Computed values

formula & space group & system & theory & remark & result \\
\hline
the gas-phase ligand exchange ScBr3 + SiH2Cl2 → ScBr2Cl + SiH2BrCl & - & - & transition-state theory with Eckart tunneling on CCSD(T)//ωB97X-D3(BJ) & not checked against measurements; its basis overbinds saddles with such heavy atoms, so the barrier is probably too low & log10 k$_{HPL}$ at 100 °C (k in cm³/molecule/s) -16.6; log10 k$_{HPL}$ at 200 °C (k in cm³/molecule/s) -16.2; log10 k$_{HPL}$ at 300 °C (k in cm³/molecule/s) -15.9; log10 k$_{HPL}$ at 400 °C (k in cm³/molecule/s) -15.7 \\
HF-facilitated splitting of the Si–N linkage of SiF$_{3}$-NHSiH$_{3}$ (a molecular model of silicon nitride) by water in aqueous media & - & associative attack at 1 molar etchant, with 3 more water molecules included explicitly & PBE0-D3(BJ)/SMD//B3LYP-D4 & this method missed its lab check; no saddle was found, so a constrained structure stands in for it & free energy of the third transition state (Si-N bond breaking) with respect to the isolated reactants at 25 °C 3.6 kJ/mol \\
amorphous ternary In-Sn-O oxide, In:Sn = 1:1 by atom count & - & - & DD-PBE0 & a learned potential made the glass; not checked against measurements & ε$_{∞}$ 3.97 \\
amorphous In-Ga-Zn-O (In:Ga:Zn = 5:1:6) & - & Zn atom (bonded to 5 O; to 4 O without the defect; 2.54 Å from the defect) at interstitial H (charge -1; as a hydroxyl; nearest metals Zn at 2.4 Å, Zn at 2.5 Å, Zn at 2.5 Å, Ga at 2.7 Å and In at 2.8 Å) & r²SCAN & not checked against measurements; a learned potential made the glass; it may ionize in a larger cell; metals trap two of the electrons, and in HSE06 such forms are almost never as stable as charge +1; includes a lasting rearrangement of the glass; without the cell's charged background, about 0.2 eV higher per unit of positive charge; with the core hole its sign may differ & ΔE$_{B}$(Zn 1s, initial state) with respect to the pristine-film Zn average -0.21 eV; ΔE$_{B}$(Zn 1s, initial state) with respect to the same site in the defect-free cell 0.00 eV \\
gas-phase reaction BiCl2(NEt2) → BiCl2 + NEt2 & - & - & a collision-limit estimate on PBE0-D3(BJ) & not checked against measurements & log10 k$_{∞}$ (s⁻¹), upper bound, 200 °C 0.0; log10 k$_{∞}$ (s⁻¹), upper bound, 300 °C 3.5; log10 k$_{∞}$ (s⁻¹), upper bound, 400 °C 5.9 \\
GaAs & F-43m & As vacancy at the As core of the 30° Shockley partial, Burgers vector 1/6⟨112⟩, line along ⟨110⟩, glide plane (111), core structure: glide set, with its core atoms paired along the line, one defect per 16.0 Å of line & r²SCAN & not checked against measurements; includes the potential of a charged line, which depends on the cell & charge transition level ε(+1/-1) at the dislocation core, relative to the bulk VBM 0.14 eV \\
pristine monoclinic HfO$_{2}$($\bar{1}$11) slab after swapping 0.8 O atoms per nm² for 2 Cl atoms each & - & 1.31 nm^2 surface supercell & r2SCAN+rVV10 & - & mean QTAIM (Bader) atomic charge in the starting surface, surface Hf subsequently bonded to 1 added Cl 2.69 e; mean net atomic charge (Bader) after modification, surface Hf with 1 added Cl neighbors 2.69 e; average backbond length to O before the modification for surface Hf bound to 1 of the added Cl (intact backbonds only) 2.153 Å; avg. Hf-O back bond length, modified surface, intact bonds, surface Hf with 1 added Cl 2.140 Å \\
electron-induced loss of a singly charged hydrogen cation from gas-phase SiH$_{2}$FBr leaving neutral SiHFBr and 2 free electrons & - & - & PBE0-D3(BJ)//ωB97X-D3(BJ) & not checked against measurements & thermochemical onset at 0 K 17.36 eV \\
InGaZnO$_{4}$ & P2/m, No. 10 & tungsten on the indium site, cations ordered, energetically most favourable configuration at each charge & r²SCAN & a doubtful state; its two charges lie on unlike sites or axes; not checked against measurements & charge-state transition level (3+/2+) referenced to the VBM 1.21 eV; pressure dependence of the (+3/+2) level above E$_{V}$, d(E$_{T}$ − E$_{V}$)/dP -44 meV/GPa; pressure coefficient of the depth of the (+3/+2) charge transition level below the conduction band edge 64 meV/GPa \\
diffusion of the Ru self-interstitial in bulk RuAl & - & - & r²SCAN & this method missed its lab check & activation energy for migration 0.07 eV \\
the aqueous cleavage of the Ge-Si bond of GeH(SiH3)2-SiH3 (a cluster model of SiGe) by water & - & 3 further explicit waters, in pure water, direct path with no adduct & PBE0-D3(BJ)/SMD//B3LYP-D4 & this method missed its lab check & complexation free energy at 25 °C (reactant complex minus separated reactants) 21.1 kJ/mol; G(TS) − G(separated reactants) for Ge–O bond making, Ge–Si bond breaking and 4 H transfers at 25 °C 192.9 kJ/mol; free energy of the product complex with respect to the isolated reactants at 25 °C 45.8 kJ/mol \\
OsAl & Pm$\bar{3}$m, No. 221 & diffusion of interstitial carbon & RPBE + harmonic transition-state theory on rescaled r2SCAN geometries and vibrations & not checked against measurements & base-10 logarithm of the diffusivity D (m²/s) at 100 °C -28.0; base-10 logarithm of the diffusivity D (m²/s) at 400 °C -18.3; base-10 logarithm of the diffusivity D (m²/s) at 800 °C -13.9; Arrhenius activation energy E$_{a}$ of diffusion at 400 °C 1.60 eV; log₁₀[D₀/(m² s⁻¹)] at 400 °C -6.4 \\
bare C54-TiSi2(001) & - & surface Si atom (bonded to Si and 4 Ti, and to Hf of the adsorbate; 0.2 Å above the adsorbate-free surface's top heavy atom) beside intact adsorbed HfCp(NMe2)3, coverage 0.64 per nm² & PBEsol ΔSCF on r2SCAN+rVV10 geometries & its lab check passed, but had no case like this; the thin slab distorts; the surface is metastable, as it has a lower form; partly dissociated, with a bond stretched by over 18% & E$_{B}$(Si 2p3/2) (E$_{F}$ = 0, calibrated to one experimental line) 99.16 eV; ΔBE(Si 2p3/2) vs. the substrate peak 0.00 eV \\
elementary step Ir(CH$_{2}$CHCH)* + * → Ir* + CH$_{2}$CHCH* on Ir(211) & - & - & harmonic transition-state theory on r2SCAN+rVV10//rev-vdW-DF2 & the same calculation in rev-vdW-DF2 missed its lab check on barriers & decadic logarithm of the forward rate coefficient in s⁻¹ at 200 °C 4.4; decadic logarithm of the forward rate coefficient in s⁻¹ at 300 °C 5.9; decadic logarithm of the forward rate coefficient in s⁻¹ at 400 °C 6.9; 300 °C reverse rate constant per site at unit coverages, log10(k/s⁻¹) 6.5 \\
surface reaction BH$_{2}$_ads → BH_ads + H_ads on single-crystal Mo(110) & - & - & optB88-vdW//rev-vdW-DF2 & the same calculation in rev-vdW-DF2 missed its lab check & transition-state energy relative to the adsorbed reactant 0.42 eV \\
amorphous SiO2 with 4.1 Si-CH3 per nm² & - & tricarbonyl(trimethylenemethane)ruthenium adsorbed, 1.45 nm² cell & rev-vdW-DF2//r2SCAN+rVV10 & not checked against measurements; one patch of a glass that a learned potential made; the slab may have a lower form & molecular E$_{ads}$, negative for exothermic adsorption -0.48 eV \\